Simulation summary

r2SCAN predicts that Ag$_{3}$MnCl$_{7}$ (Cm) has an average spin moment m$_{s}$ per Mn site including the moments it induces of 3.07 Bohr magnetons.
r2SCAN predicts that CdTcF$_{6}$ (R$\bar{3}$) has an average spin moment m$_{s}$ per Tc site including the moments it induces of 3 Bohr magnetons.
r²SCAN+U predicts that SrCrF$_{4}$ (I4/mcm) has an average spin moment m$_{s}$ per Cr site including the moments it induces of 4 Bohr magnetons.
r2SCAN gives BiCrO3 (Pnma) an average spin moment m$_{s}$ per Cr site including the moments it induces of 2.94 Bohr magnetons.
r²SCAN+U gives Ba$_{2}$Fe(BO$_{3}$)$_{2}$ (P$\bar{1}$) an average spin moment m$_{s}$ per Fe site including the moments it induces of 4 Bohr magnetons.
r2SCAN predicts that Sr3Mn2IrO9 (P-3m1) has an average spin moment m$_{s}$ per Mn site including the moments it induces of 2.5 Bohr magnetons.
r²SCAN+U gives Ca$_{3}$Cr$_{2}$O$_{8}$ (C2) an average spin moment m$_{s}$ per Cr site including the moments it induces of 1 Bohr magnetons.
r²SCAN+U predicts that BaMnSnF$_{6}$ (P3) has an average spin moment m$_{s}$ per Mn site including the moments it induces of 5 Bohr magnetons.